Q: What does DFT (r2SCAN) give for O vacancy with added N near the amorphous SiO₂/amorphous InGaZnO₄ interface (model 2) (a-InGaZnO₄ side of interface 1, d = 6.6 Å) (remark: one site in one model; a metastable level in HSE06; the glass itself may hold the carrier; includes a wider rearrangement of the stack; an unsure charge correction; the same calculation in HSE06 missed its lab check)?
A: The transition level above valence band of amorphous InGaZnO4 (+4/+3) is 1.33 eV and the transition level above valence band of amorphous InGaZnO4 (+3/+2) is 0.79 eV.

Task: estimate the DFT (r2SCAN) result for oxygen vacancy (V_O) close to the interface between amorphous Al₂O₃ and amorphous InGaZnO₄ (distance to interface 2 = 2.0 Å, in a-Al₂O₃, Al coordination number 2) (remark: one site in one model; one charge is only metastable; the same calculation in HSE06 missed its lab check).
Answer: transition level above valence band of amorphous InGaZnO4 (+1/0) 2.06 eV